Calculated properties

We ran r2SCAN+rVV10 on a shorted metal-ferroelectric-metal structure of Pca2_1 Hf₀.₅Zr₀.₅O₂(001) with W(110) as top and bottom electrodes (8 cation planes thick, ordered alloy, bcc W strained to fit the film, abrupt single-domain model, polarization counted from cubic fluorite, with Mo in place of all the outermost cations and 1 O added for each outermost cation at its top interface, polarized toward the top interface, at the interface that the polarization points toward) (remark: not checked against measurements; the film reconstructed here) and found that its areal density of contacts from the film's O to the electrode's W is 27.8 per nm², its shortest length of contacts from the film's O to the electrode's W is 1.97 Å, its mean length of contacts from the film's O to the electrode's W is 2.10 Å, its areal density of contacts from the film's Mo to the electrode's W is 22.7 per nm², its shortest length of contacts from the film's Mo to the electrode's W is 2.68 Å and its mean length of contacts from the film's Mo to the electrode's W is 3.23 Å.
When a polar Pca2_1 Hf₀.₅Zr₀.₅O₂(001) slab between the Ti faces of two TiN(111) electrodes shorted together (8 cation planes thick, ordered alloy, rock-salt TiN strained to fit the film, abrupt single-domain model, polarization counted from cubic fluorite, with W in place of the metal of the electrode's first plane at its top interface, polarized away from the top interface, at the interface that the polarization points away from) is calculated with r2SCAN+rVV10 (remark: not checked against measurements; the film became distorted at an interface), the areal density of contacts from the film's O to the electrode's W is 22.7 per nm², the shortest length of contacts from the film's O to the electrode's W is 2.10 Å, the mean length of contacts from the film's O to the electrode's W is 2.18 Å, the areal density of contacts from the film's Zr to the electrode's W is 15.1 per nm², the shortest length of contacts from the film's Zr to the electrode's W is 2.79 Å and the mean length of contacts from the film's Zr to the electrode's W is 3.30 Å.